Calculated properties

Q: What does MACE-MPA-0 (machine-learned potential) give for Cu$_3$AgPt (R3m)?
A: The lowest optical phonon at the zone centre (negative if imaginary) is 46.42 cm⁻¹.

Q: What does HSE06 give for silicon arsenide (I4mm)?
A: The lowest optical phonon at the zone centre (negative if imaginary) is 230.0 cm⁻¹.

Task: estimate the HSE06+D3(BJ) result for LaH$_2$I (R$\bar{3}$m).
Answer: lowest optical phonon at the zone centre (negative if imaginary) 39.06 cm⁻¹

Task: estimate the r²SCAN result for AlCuPdRh (F$\bar{4}$3m) (at 12 GPa).
Answer: lowest optical phonon at the zone centre (negative if imaginary) 202.5 cm⁻¹